First-principles data

r2SCAN+rVV10 predicts that ordered Cs0.5K0.5SnBi (P3m1, no. 156) has a hole effective mass in the ab plane of 0.28 m₀ and a m_h* along c of 0.12 m₀.
r2SCAN gives ScInWO6 (P-31c) an EFG V_zz (Sc) of 2.03 ×10²¹ V/m², a η of the EFG at Sc of 0.00, an absolute value of the nuclear quadrupole coupling constant of scandium of 10.8 MHz, a highest NQR transition frequency for Sc of 2.32 MHz, an EFG V_zz (In) of 0.89 ×10²¹ V/m² and a η of the EFG at In of 0.00.
r2SCAN predicts that In2Pd2Mg7 (Immm, no. 71) has an interband ε_2 at 3 eV of 8.1 and an interband ε_2 at 5 eV of 2.8.
r2SCAN predicts that InGd3 (Pm-3m, no. 221) has an unscreened Drude plasma frequency ħω_p of 2.97 eV, a lowest plasmon energy ħω_pl of 12.46 eV, a plasmonic quality factor −ε_1/ε_2 at 633 nm of 0.35, an α_s (opaque sample) of 43 %, a visible transmittance T_vis at a film thickness of 10 nm of 31 % and an avg. Im ε_inter for λ from 800 to 2500 nm of 34.
r2SCAN gives Ba2Pt6SnB (R-3m) an E_form of -0.71 eV per atom.
r2SCAN gives Ni4VNb4P4 (I4/m, no. 87) a modulus of rigidity of 120 GPa, a Young's modulus E of 306 GPa, a Poisson's ratio (μ) of 0.28, a crystallographic density D_x of 7.70 g cm⁻³, a modulus of hydrostatic compression of 230 GPa and a universal elastic anisotropy index of 0.08.
r2SCAN predicts that SnPd2Ca5 (I4/mcm, no. 140) has a density of states at the Fermi level with spin-orbit coupling of 0.56 per eV per atom.
r2SCAN+rVV10 predicts that PuTlBr5 (C2/c, no. 15) has a magnetization M of 0.57 μ_B/atom.
r2SCAN+U predicts that Ti5Fe7O18 (P1, no. 1) has a dE_g/dP of -11.9 meV/GPa, a computed band-gap deformation potential dE_g/d ln V of 2.23 eV, a computed dE_g^dir/d ln V of 2.28 eV, a logarithmic volume derivative of the magnetic moment of 0.05 and a modulus of hydrostatic compression of 187 GPa.
r2SCAN+U+rVV10 gives MoMgRbCl6 (P312, no. 149) an electron effective mass in the ab plane of 9.2 m₀ and an electron effective mass along c of 4.6 m₀.
r2SCAN predicts that InYSr (P4/nmm, no. 129) has an atomic volume of 36.1 Å^3/atom.
r2SCAN gives Ni6Sr3As4P2 (Immm, no. 71) a spectral width of the indefinite-permittivity range of 0.00 eV and an avg. Im ε_inter for λ from 800 to 2500 nm of 29.
r2SCAN predicts that CaMg(PO4)F (C2/c) has a dE_g/dP of 73.2 meV/GPa, a computed band-gap deformation potential dE_g/d ln V of -7.29 eV, a computed dE_g^dir/d ln V of -7.29 eV and a modulus of hydrostatic compression of 99.7 GPa.
r2SCAN predicts that ZnRh3La2Sb4 (P-4m2, no. 115) has an interband ε_2 at 3 eV of 12 and an interband ε_2 at 5 eV of 8.4.
r2SCAN predicts that Pt3IrLa4 (Pmm2, no. 25) has a modulus of rigidity of 23.1 GPa, a Young's modulus E of 64.0 GPa, a Poisson's ratio (μ) of 0.38, a crystallographic density D_x of 11.1 g cm⁻³, a modulus of hydrostatic compression of 91.2 GPa and a universal elastic anisotropy index of 0.88.
r2SCAN predicts that RhLaSe3 (Pnma, no. 62) has a single-crystal elastic constant C11 of 111 GPa, a single-crystal elastic constant C12 of 57.7 GPa, a single-crystal elastic constant C13 of 71.2 GPa, a single-crystal elastic constant C22 of 178 GPa, a single-crystal elastic constant C23 of 54.5 GPa and a single-crystal elastic constant C33 of 117 GPa.
r2SCAN predicts that Ti2CrTl2S6 (P-1, no. 2) has an effective electron mass at 6° to the a direction of 0.87 m₀, an electron effective mass at 12° from the c axis of 2.5 m₀ and an effective mass of electrons (9° from the normal to the a–c plane) of 6.3 m₀.
r2SCAN predicts that KZnBH4Cl2 (P2_1/m, no. 11) has a mean net atomic charge of K from Bader analysis of 0.89 e, a mean net atomic charge of Zn from Bader analysis of 1.14 e, a mean net atomic charge of B from Bader analysis of 1.78 e, a mean net atomic charge of H from Bader analysis of -0.60 e and a mean net atomic charge of Cl from Bader analysis of -0.70 e.
r2SCAN+U predicts that TaU3K2O12 (C2/m, no. 12) has a NN Ta–O separation of 1.98 Å, a NN U–O separation of 2.06 Å and a NN K–O separation of 2.82 Å.
r2SCAN gives IrFe4MnSi2 (P-4m2, no. 115) an E_form of -0.28 eV per atom.
r2SCAN predicts that Ru3NbSc2 (Cmmm, no. 65) has an interband ε_2 at 3 eV of 23 and an interband ε_2 at 5 eV of 15.
r2SCAN predicts that Cu6PdGe2 (Immm, no. 71) has an ε_1 at 633 nm of -10 and an imaginary part of the dielectric function at 633 nm of 15.
r2SCAN predicts that Ga3AuAg4Ba2 (P-4m2, no. 115) has a Ba-5d N(E_F) per eV per Ba atom of 0.68, an Ag-4d N(E_F) per eV per Ag atom of 0.073, an Au-5d N(E_F) per eV per Au atom of 0.070, a Ga-4s N(E_F) per eV per Ga atom of 0.058 and a Ga-4p N(E_F) per eV per Ga atom of 1.03.
r2SCAN gives LaZn2Al2 (P4/nmm) a g(E_F) of 0.30 per eV per atom.